Simulation summary

AuPdNb3 in I4mm by r2SCAN meta-GGA → plasma frequency 4.08 eV, Fermi-surface rms average of vF 4.66 ×10⁵ m/s, ρλ 14.7 ×10⁻¹⁶ Ω m², ωp,min 3.00 eV, ωp,max 4.53 eV, resistivity–mean free path product along the best axis 11.8 ×10⁻¹⁶ Ω m²
Ag3LaSr in Cmcm by r2SCAN meta-GGA → plasma frequency 2.84 eV, Fermi-surface rms average of vF 3.97 ×10⁵ m/s, ρλ 27.4 ×10⁻¹⁶ Ω m², ωp,min 2.22 eV, ωp,max 3.47 eV, resistivity–mean free path product along the best axis 19.7 ×10⁻¹⁶ Ω m²
YBa2F8 in C2/m by r2SCAN meta-GGA → plasma frequency 0.65 eV, Fermi-surface rms average of vF 0.56 ×10⁵ m/s, ρλ 77.6 ×10⁻¹⁶ Ω m², ωp,min 0.33 eV, ωp,max 0.98 eV, resistivity–mean free path product along the best axis 38.5 ×10⁻¹⁶ Ω m²
PdIrSb6 in C2/m by r2SCAN+rVV10 → plasma frequency 2.26 eV, Fermi-surface rms average of vF 3.38 ×10⁵ m/s, ρλ 35.6 ×10⁻¹⁶ Ω m², ωp,min 2.08 eV, ωp,max 2.41 eV, resistivity–mean free path product along the best axis 32.5 ×10⁻¹⁶ Ω m²
Ru7Zr4Ge6 in Im-3m by r2SCAN meta-GGA → plasma frequency 0.75 eV, Fermi-surface rms average of vF 1.25 ×10⁵ m/s, ρλ 119 ×10⁻¹⁶ Ω m²
Sr4Pd2In3 in C2/m by r2SCAN meta-GGA → plasma frequency 2.96 eV, Fermi-surface rms average of vF 4.76 ×10⁵ m/s, ρλ 29.5 ×10⁻¹⁶ Ω m², ωp,min 2.39 eV, ωp,max 3.72 eV, resistivity–mean free path product along the best axis 19.6 ×10⁻¹⁶ Ω m²
GaAu6La2 in P-3m1 by r2SCAN meta-GGA → plasma frequency 4.42 eV, Fermi-surface rms average of vF 6.57 ×10⁵ m/s, ρλ 17.6 ×10⁻¹⁶ Ω m², ωp,min 4.32 eV, ωp,max 4.46 eV, resistivity–mean free path product along the best axis 17.6 ×10⁻¹⁶ Ω m²
CrPt6Ga in P4/mmm by r2SCAN meta-GGA → plasma frequency 4.60 eV, Fermi-surface rms average of vF 3.17 ×10⁵ m/s, ρλ 8.65 ×10⁻¹⁶ Ω m², ωp,min 4.40 eV, ωp,max 4.69 eV, resistivity–mean free path product along the best axis 8.32 ×10⁻¹⁶ Ω m²
Sc4Si2N in I4/mmm by r2SCAN meta-GGA → plasma frequency 2.33 eV, Fermi-surface rms average of vF 2.23 ×10⁵ m/s, ρλ 22.6 ×10⁻¹⁶ Ω m², ωp,min 2.29 eV, ωp,max 2.35 eV, resistivity–mean free path product along the best axis 21.8 ×10⁻¹⁶ Ω m²
Ir2FeMo in I4/mmm by r2SCAN meta-GGA → plasma frequency 5.96 eV, Fermi-surface rms average of vF 5.64 ×10⁵ m/s, ρλ 8.37 ×10⁻¹⁶ Ω m², ωp,min 5.83 eV, ωp,max 6.03 eV, resistivity–mean free path product along the best axis 8.12 ×10⁻¹⁶ Ω m²
Cu2CoBr5 in Cm by r2SCAN+U+rVV10 → plasma frequency 0.55 eV, Fermi-surface rms average of vF 0.98 ×10⁵ m/s, ρλ 176 ×10⁻¹⁶ Ω m², ωp,min 0.36 eV, ωp,max 0.68 eV, resistivity–mean free path product along the best axis 124 ×10⁻¹⁶ Ω m²
Yb2OS2 in P2_1/c by r2SCAN meta-GGA → plasma frequency 0.56 eV, Fermi-surface rms average of vF 0.84 ×10⁵ m/s, ρλ 198 ×10⁻¹⁶ Ω m², ωp,min 0.24 eV, ωp,max 0.83 eV, resistivity–mean free path product along the best axis 131 ×10⁻¹⁶ Ω m²